Simulation summary

ZnInGa intermetallic [C2/m, No. 12], (001) facet, film 17.9 angstroms in thickness
functional: HSE03+SOC
E_vac − EF: 4.1 eV

V₅Ir₄Pt intermetallic [P4/mmm, No. 123], (101) facet, film 10.7 angstroms in thickness
functional: optB88-vdW
remark: doubtful: it includes the strain energy of another functional's geometry
E_surf: 2.9 J/m²

Zr3TaC2N2 [R-3m]
functional: r2SCAN
unit-cell parameter a: 3.240 Å
length of lattice vector c: 31.77 Å
crystal density: 8.737 g cm⁻³
average nearest-neighbor distance ⟨dNN⟩: 2.277 Å
minimum interatomic distance: 2.254 Å

HfSbSe₄ [C2/m, No. 12]
functional: r2SCAN+D3(BJ)
average interlayer spacing: 6.186 Å

Ca₂Mg₃Ir intermetallic [P6₃/mmc, No. 194], (101̄0) facet, film 10.2 angstroms in thickness
functional: r2SCAN+D3(BJ)
electronic density of states near the Fermi level (within about 0.2 eV): 0.642 states/eV per atom

SrPd₅Bi₂ intermetallic, (001) surface slab, around 12 Å in thickness, indices relative to the ordered structure's axes
functional: SCAN+rVV10
E_vac − EF: 4.5 eV

Mg₂Zn₃S₄Se [Cm, No. 8], neutral missing Zn atom (next to 4 S), 30-atom supercell, elemental reference states
functional: PBEsol
remark: doubtful
ΔEf: 4.4 eV

Cs₃H₂F [I4/mmm, No. 139], S-for-F substitution, site fraction 1/5
functional: PBEsol
calculated largest Eg near the Fermi energy: 2.622 eV
calculated HOMO-LUMO gap: 0.000 eV

La2ZnPtO6 [P21/c], (010) surface, 8.6 Å film
functional: HSE06
CBM depth below vacuum: 4.4 eV

HfTaS₂Se₂ [C2/m, No. 12]
functional: rVV10
formation enthalpy: -1.2 eV atom⁻¹

Sc₄CSe₂S [Cmmm, No. 65]
functional: r2SCAN
electronic density of states near the Fermi level (within about 0.4 eV): 0.348 states/eV per atom
arithmetic mean of the Voigt and Reuss shear moduli: 67.68 GPa
Hill Young's modulus EH: 166.1 GPa
energy relative to the composition-weighted average of Sc₄CSe₃ and Sc₄CS₃ in their Cmmm forms: 60.39 meV per atom
polycrystalline Poisson's ratio ν (Hill average): 0.227
polycrystalline longitudinal sound velocity: 6.591 km s⁻¹

Cd₃Zn₂S₃Te₂ [Cm, No. 8], (010) facet, film 6.3 angstroms in thickness
functional: HSE06
E_surf: 0.3 J/m²

hafnium chromium nitride (Hf₂CrN₃) [P3̄m1, No. 164], Fe-for-Cr substitution, site fraction 1/8
functional: PBEsol
substitution energy E_sub: 1.0 eV

D022 TiAl₃, Li-for-Al substitution (site 1 of 2), site fraction 1/27
functional: PBEsol
electronic density of states near the Fermi level (within about 0.4 eV): 0.526 states/eV per atom

Cr [Pm3̄n, No. 223], Ru substitutional (12-fold site), site fraction 1/32
functional: PBEsol
substitution energy E_sub: 0.0 eV

Ga₆AsSb₅ [C2, No. 5]
functional: PBEsol
unit-cell parameter a: 6.019 Å
length of lattice vector b: 18.16 Å
length of lattice vector c: 6.049 Å